First-principles data

1. Cr1 F6 La1 (#225): GGA-PBEsol bulk modulus 84 GPa
2. MgLa2Cu3Zn4 (P-4m2): HSE06 hybrid DFT density of states within about 0.4 eV of the Fermi level 0.618 states/eV per atom
3. Sr3BeN2O (P4/mmm), (110) surface, 10.6 Å film: GGA-PBEsol surface energy 0.58 J/m²
4. Al2 In6 P7 Sb1 (#160), P<sub>In</sub><sup>0</sup> defect (site 4 of 6), 48-atom simulation cell: HSE06 hybrid DFT calculated widest gap near the Fermi level 0.837 eV, calculated gap between filled and empty levels 0.837 eV
5. (100) Ir2 Pd1 Si2 surface (#127), 7.0 Å thick film: DFT-LDA density of states within about 0.2 eV of the Fermi level 0.514 states/eV per atom
6. InGa2P2As (Pmm2): HSE06 hybrid DFT calculated widest gap near the Fermi level 1.585 eV, calculated gap between filled and empty levels 1.585 eV
7. Ba2 Cr1 F1 O3 (#129): r2SCAN meta-GGA mean electron mass 0.66 electron masses
8. Sb1 Sc1 Sr1 (#129), Sr<sub>i</sub><sup>0</sup> defect, 24-atom supercell, elemental reference states: r2SCAN+rVV10 (remark: doubtful: it includes the strain energy of another functional's geometry) defect formation energy 3.16 eV
9. Mo1 O12 Y6 (#148): GGA-PBEsol static permittivity 27.4
10. BaAu2AlSn (P4/nmm), neutral Sn-on-Au antisite (4-fold site), 30-atom cell, from the pure elements: GGA-PBEsol (remark: doubtful: a label or description may not fit the structure that was computed) defect formation energy 0.37 eV
11. Au4 Ca3 (#148), Ga<sub>Au</sub> defect (site 1 of 3), 1/16 substitution: r2SCAN+SOC density of states within about 0.4 eV of the Fermi level 0.437 states/eV per atom
12. B2 Ca1 Pt8 Sr1 (#162), Va<sub>Pt</sub><sup>0</sup> defect (6-fold site), 36-atom simulation cell: r2SCAN meta-GGA mean outward shift of the defect site's first shell of neighbours -0.006 Å, largest shift of a host atom 0.119 Å
13. Al7 As4 Ga1 P4 (#1), Va<sub>Al</sub><sup>0</sup> defect (site 6 of 7), 32-atom simulation cell: PBEsol+SOC (remark: doubtful: the moment doesn't fit the electron count, so bands are partly filled on this k-mesh) net spin moment of the cell 1.184 μB, largest spin moment on one atom 0.178 μB, largest orbital moment on one atom, in size 0.004 μB
14. In1 Ir1 O4 (#13), Va<sub>Ir</sub><sup>0</sup> defect, 24-atom simulation cell: GGA-PBEsol density of states within about 0.4 eV of the Fermi level 0.663 states/eV per atom
15. LaScPt2Ge2 (P-3m1), (10-10) surface, 11.3 Å film: GGA-PBEsol surface energy 1.82 J/m²
16. (001) Ge4 Ni3 Pd4 Ti1 surface (#111), 6.4 Å thick film: GGA-PBEsol net moment 0.00 μB per atom